Calculated properties

rev-vdW-DF2 predicts that the reaction MoH2(EtCp)2* + O* → MoH2(cyclo[C(CHCH3)CHCHCHCH])(EtCp)* + OH* on Mo(110) precovered with 9.1 O per nm² (A = 1.75 nm²) (remark: this method missed its lab check on clean surfaces' barriers; an adsorbate's ring lies on the surface, and has nearly left its metal; a lower minimum lies just before the saddle) has an activation barrier from the separately adsorbed reactants of 1.26 eV.
RPBE//rev-vdW-DF2 gives the reaction Ir(cod)(Cp)* + O* → Ir(Cp)* + cyclo[CH(O)CH2CH2CHCHCH2CH2CH]* on Ir(211) (cod: 1,5-cyclooctadiene) (remark: an adsorbate's ring lies on the surface, and has nearly left its metal; the saddle is only one stage's, and another may be higher; the barrier may be far too high, as the path may not begin at the reactant's lowest pose; DFT didn't follow the whole path) an activation barrier from the separately adsorbed reactants of 3.72 eV.
r2SCAN+rVV10//rev-vdW-DF2 gives the reaction Rh(C2H4)2(acac)* + H* → Rh(C2H4)2* + Hacac* on Rh(111) precovered with 10.2 H per nm² (1.57 nm² cell, Hacac: acetylacetone (enol), acac: acetylacetonate) (remark: the same calculation in rev-vdW-DF2 missed its lab check on clean surfaces' barriers; only an estimate, as no saddle converged; the slab's lower magnetic state isn't used) an activation barrier from the separately adsorbed reactants of 1.38 eV.